First-principles data

Within r²SCAN, an O vacancy near the interface of amorphous SiO2 on amorphous InGaZnO4 (0.8 Å into the amorphous InGaZnO4 from interface 1, total charge 0, reaction: among the atoms of the O vacancy + H2, a step that breaks Ga-H, In-O, In-O, In-Si and O-H and forms Ga-H, In-O, In-O and Si-H) (remark: one path at one site in one model; not checked against measurements) is found to have a ΔE = E_final − E_initial of -0.28 eV.
Within r²SCAN+rVV10, the 180° wall between polar domains on the (112̄0) plane of wurtzite LiI (the armchair inversion boundary) (remark: not checked against measurements) is found to have a DW energy of 32.7 mJ/m², a domain-wall migration barrier per unit area of 31.9 mJ/m², an activationless field for motion of the whole domain wall at 0 K of 11 MV/cm and a ΔP (across the wall) of 44.7 μC/cm².
Within r²SCAN on r²SCAN+rVV10 geometries, one He atom in amorphous Si4O5N2 (at one cell's lowest site, centred 2.92 Å from the nearest atom of the undisturbed glass, closest contact He to O 2.93 Å) (remark: not checked against measurements; a learned potential made the glass) is found to have an E(host + dissolved gas) − E(host) − E(free gas) of 0.00 eV.
Within PBE0-D3(BJ)//ωB97X-D3(BJ), the gas-phase dissociative electron attachment e⁻ + SiMe3(OtBu) → SiMe2(OtBu)⁻ + CH3 (remark: not checked against measurements) is found to have a thermochemical threshold at 0 K of 2.95 eV.
Within r²SCAN ΔSCF, an O atom (neighbours Zn at 1.94 Å (which has 3 O), Zn at 1.95 Å (4 O), In at 2.10 Å (6 O), Zn at 2.16 Å (4 O); 2.48 Å from the defect) at interstitial H (charge -1; as H on metal; nearest metals Zn at 1.7 Å, Zn at 1.8 Å, Zn at 2.5 Å, Zn at 2.6 Å and Zn at 3.0 Å) in non-crystalline In-Zn oxide of metal composition In:Zn = 1:3 (remark: not checked against measurements; a learned potential made the glass; usually not the lowest form at this charge; includes a lasting rearrangement of the glass; without the cell's charged background, about 0.2 eV higher per unit of positive charge) is found to have a ΔBE(O 1s) relative to the O mean in the defect-free film of -0.46 eV.
one Sc atom filling a monovacancy 2.1 Å beneath the Ru(0001) surface was studied in rev-vdW-DF2, where its vertical offset of Sc above the highest atoms of the clean substrate equals -2.01 Å, its off-center displacement of Sc equals 0.05 Å, its shortest Sc–Ru distance equals 2.62 Å, its net Bader charge of Sc equals 1.34 e and its max. host atom displacement equals 0.08 Å.
Within HSE06 on r²SCAN geometries, an O atom (bonded to 4 Zn; 2.78 Å from the defect) at interstitial H (charge -1; as H on metal; nearest metals Zn at 1.7 Å, Zn at 1.7 Å, Zn at 2.8 Å, Ga at 2.8 Å and Zn at 3.1 Å) in non-crystalline Ga-Zn oxide of metal composition Ga:Zn = 1:2 (remark: such values missed their lab check; a learned potential made the glass; usually not the lowest form at this charge) is found to have a ¹⁷O quadrupolar coupling constant C_Q of 2.98 MHz.
Within ωB97M-V//ωB97X-D3(BJ), gaseous InH2(PH3) (name: dihydrido(phosphine)indium) is found to have an E(cation//cation) − E(cation//neutral) of -0.89 eV and an energy change of the anion on relaxation from the neutral geometry of -0.51 eV.